First-principles data

## NbAl3 (I4/mmm), He trapped at a vacancy of Nb
DFT-r2SCAN results
remark: not checked against measurements
log10 of the vacancies per host atom needed to trap half of the He (100 °C): -39.8
log10 of the vacancies per host atom needed to trap half of the He (400 °C): -22.4
log10 of the vacancies per host atom needed to trap half of the He (800 °C): -14.3

## the reaction AlH2(N(CH3)3)* → AlH2* + N(CH3)3* on Pt(111)
harmonic transition-state theory on r2SCAN+rVV10//rev-vdW-DF2 results
remark: the same calculation in rev-vdW-DF2 missed its lab check on barriers; a pose with a barely broken bond is lower; the path may rise further; only an estimate, as no saddle converged; further bonds break past the saddle
log10 of the forward rate constant in s⁻¹ (200 °C): 9.7
log10 of the forward rate constant in s⁻¹ (300 °C): 10.2
log10 of the forward rate constant in s⁻¹ (400 °C): 10.5

## 4H-SiC (P63mc), (Ti_Si–C_i) defect complex, 4H polytype, quasi-cubic silicon site, +1 charge state, spin-1/2, approximately Cs symmetry
DFT-HSE06 results
remark: this charge is never the stable one
net spin on all the C atoms: 0.59 electrons
net spin on all the Si atoms: 0.12 electrons
net spin on all the Ti atoms: 0.29 electrons

## ordered Mg0.25Zn0.75Se (P-43m), P_Zn defect, atomically ordered alloy
DFT-HSE06 results
remark: the host's gap may be too narrow
transition level above valence band (+1/0): 1.64 eV
transition level below conduction band (+1/0): 0.99 eV
transition level above valence band (0/-1): 2.16 eV
transition level below conduction band (0/-1): 0.48 eV

## SiH2Cl2 on the fully Ge–Cl terminated Ge(111) surface, associative (non-dissociative) adsorption at 0.80 nm⁻²
ωB97M-V//r2SCAN+rVV10 results
remark: not checked against measurements
adsorption energy (negative if bound): -0.27 eV

## heavily cadmium-doped InAlP2 (P-4m2) with 12.5% aluminum-site substitution (1.4×10²¹ cm⁻³), ordered alloy phase, periodic dopants in the neutral charge state, undoped r2SCAN lattice vectors, spin-orbit effects omitted
DFT-r2SCAN results
remark: not checked against measurements
Fermi level below the valence band edge (undoped host with as many holes in jellium): 0.294 eV

## hydroxylated m-HfO2(-111) with 2.3 terminal and 2.3 bridging OH groups per nm², band of the O-H stretch of hydrogen-bonded OH bonded to Ga and Hf (one mode per cell) at the reacting site after the step O-H* + GaEt3 → O-GaEt2* + C2H6, cell area 1.3 nm²
r2SCAN+rVV10 results
remark: not checked against measurements; the product may have lower forms
infrared intensity (per cell, field normal to the surface): 0.0 km/mol

## α-quartz SiO2, (Zr_Si–Li_i) defect complex, lowest-energy structure taken separately for each charge
DFT-r2SCAN results
remark: not checked against measurements
relaxation volume (charge 0): 43.0 Å³

## HCHO adsorbed on Al-terminated D023-ZrAl3(110)
r2SCAN+rVV10//rev-vdW-DF2 results
remark: the same calculation in rev-vdW-DF2 missed its lab check
adsorption energy (negative if bound): -1.95 eV
formation energy (against CH4(g), H2O(g) and H2(g)): 0.66 eV

## reaction Si(OH)3-OAl(OH)2(H2O) + HF2⁻ (aqueous Si–O cleavage, Al silicate cluster model), 3 additional explicit water molecules, 1 M etchant, associative mechanism
ωB97M-V/SMD//B3LYP-D4 results
remark: this method missed its lab check; includes the metal's uptake of water; the metal may hold too few waters; forms with a further bridge, which can be much lower, were left out
electronic energy of the reactant complex relative to the separated reactants: -113.7 kJ/mol
electronic energy of the first transition state relative to the separated reactants (Si-F forms): -68.2 kJ/mol
electronic energy of the first intermediate relative to the separated reactants (adduct): -69.5 kJ/mol

## hydroxylated rutile SnO2(110), with 4.7 terminal OH and 4.7 bridging OH per nm², ordered monolayer of the aminosilane C14H16F17NSi (O-H* + R-SiMe2(NMe2) → O-SiMe2R* + HNMe2, R = 1H,1H,2H,2H-perfluorodecyl), areal density 3.11 nm⁻², 2-molecule supercell
r2SCAN+rVV10 on rev-vdW-DF2 geometries results
remark: not checked against measurements; sensitive to the slab's thickness
reaction energy per molecule (from the uncoated surface and the gas, negative if favourable): -1.08 eV

## C (Fd-3m), Be_C defect, charge 0, spin 1, about Cs symmetry, nucleus: C with 3 C at 1.49 to 1.52 Å and 1 Be at 1.64 Å, 2.74 Å from the atom with the most spin
DFT-HSE06 results
isotropic ¹³C hyperfine coupling a: 18.6 MHz
axial ¹³C hyperfine coupling b (A∥ = a + 2b): 9.76 MHz
net spin on the atom (in its Voronoi cell): 0.154 electrons
net s spin on the atom (in its PAW sphere): 0.008 electrons
net p spin on the atom (in its PAW sphere): 0.106 electrons

## a-Ga-Zn-O (cation ratio Ga:Zn = 1:2), O atom (bonded to 1 Ga and 3 Zn; 2.95 Å from the defect) at an O vacancy (charge +2; the missing O was bonded to 1 Ga and 2 Zn; nearest metals Zn at 2.4 Å, Ga at 2.4 Å, Zn at 3.0 Å, Zn at 3.2 Å and Zn at 3.5 Å)
HSE06 on r2SCAN geometries results
remark: such values missed their lab check; a learned potential made the glass
quadrupole coupling C_Q of ¹⁷O: -3.13 MHz

## argutite (GeO2), Mn_Ge defect, charge -1, spin 2, about D2h symmetry, nucleus: O with 2 Ge at 1.81 Å and 1 Mn at 2.04 Å, 2.04 Å from the atom with the most spin, mean of 2 alike
r2SCAN on HSE06 geometries results
quadrupole coupling eQVzz/h of ¹⁷O: 6.60 MHz
net spin on the atom (in its Voronoi cell): 0.067 electrons

## amorphous In-Ga-Zn oxide (In:Ga:Zn = 2:1:2), O atom (bonded to 3 In; 3.06 Å from the defect) at an O vacancy holding one H (charge -1; as H on metal; the missing O was bonded to 2 In and 1 Ga; nearest metals Ga at 1.6 Å, In at 1.6 Å, In at 2.8 Å, Ga at 3.2 Å and Zn at 3.5 Å)
DFT-r2SCAN results
remark: such values missed their lab check; a learned potential made the glass; it may ionize in a larger cell; metals trap two of the electrons, and in HSE06 such forms are almost never as stable as charge +1
quadrupole coupling C_Q of ¹⁷O: 4.62 MHz
field-gradient asymmetry η: 0.32

## amorphous indium gallium zinc oxide with an atomic ratio of In:Ga:Zn = 3:1:1, O atom (bonded to 1 In, 2 Ga and 1 Zn at 1.90 to 2.31 Å), defect-free, melt-quenched sample 6
DFT-r2SCAN results
remark: such values missed their lab check; a learned potential made the glass
quadrupole coupling C_Q of ¹⁷O: 3.39 MHz
field-gradient asymmetry η: 0.43

## bare Ni(111), surface Ni atom (bonded to H and 9 Ni; level with the adsorbate-free surface's top heavy atom; one of 2 alike) beside reacted EtSH (split into C2H5S (on Ni) and H (on Ni)), coverage 1.20 per nm²
RPBE ΔSCF on r2SCAN+rVV10 geometries results
remark: its lab check passed, but had no case like this; other products may be lower; about the mean of a spin-split line
core-level Ni 2p3/2 binding-energy shift (relative to the substrate's own line): -0.18 eV

## transition state for conversion of Pt(OH)F5 and H2O into Pt(OH)2F4 and HF by homogeneous vapor-phase protonolysis, triplet-state reaction, step 2 out of 2
ωB97X-D3(BJ) results
Pt-F distance (bond that the reaction breaks): 2.48 Å
Pt-F Mayer bond order (bond that the reaction breaks): 0.19
H-O distance (bond that the reaction breaks): 3.39 Å
H-O Mayer bond order (bond that the reaction breaks): 0.00
Pt-O distance (bond that the reaction forms): 2.73 Å
Pt-O Mayer bond order (bond that the reaction forms): 0.18

## Re_2 supported on hydroxylated α-Al2O3 (0001) with 15.3 bridging OH/nm², without surface reaction
rev-vdW-DF2 results
remark: the same calculation in r2SCAN+rVV10 missed its lab check; may include a change of the surface itself; the flat form isn't level
energy of the heaped or upright form less the flat-lying form: -0.13 eV

## the reaction Si2Cl6* → SiCl2SiCl3* + Cl* on Si-terminated Mo3Si(110) precovered with 3.0 PF3 per nm², 1.35 nm² cell
rev-vdW-DF2 results
remark: this method missed its lab check on clean surfaces' barriers; the layer rearranges into a higher form than its reference, and a lower one may exist; any barrier to entering the layer is left out
energy of the transition state relative to the gas-phase reactant: -0.24 eV

## an extra Ag atom in organosilicate glass (SiCOH) with two methyl groups to three Si, charge 0, mean over cells
DFT-r2SCAN results
remark: the glass is a bond-switching model
Bader charge of Ag (at the start of migration): 0.08 e
net spin moment (at the start of migration): 1 μB
distance from Ag to its nearest atom (at the start of migration): 2.80 Å
strain energy of the glass (at the start of migration): 0.01 eV

## amorphous In-Ga-Zn oxide (In:Ga:Zn = 3:2:1), O atom (bonded to 1 In and 2 Ga at 1.88 to 2.10 Å), defect-free, quenched sample 8
DFT-r2SCAN results
remark: such values missed their lab check; a learned potential made the glass
quadrupole coupling C_Q of ¹⁷O: 4.14 MHz
field-gradient asymmetry η: 0.61

## dissociative electron attachment to gas-phase ZrCl4(C2H4) yielding Cl⁻ and ZrCl3(C2H4)
CCSD(T)//ωB97X-D3(BJ) results
remark: not checked against measurements
thermochemical threshold energy at 0 K: 0.55 eV

## CH3 adsorbed on Si-terminated tetragonal WSi2(112) precovered with 8.0 Cl per nm², 1.24 nm² cell
rev-vdW-DF2 results
remark: the surface itself rearranges; the layer rearranges into a lower form than its reference; the layer has a lower arrangement that the search missed; may include a further rebuilding of the surface
shortest bond from adsorbate C to surface Si: 1.88 Å
C-H bond length within the adsorbate: 1.10 Å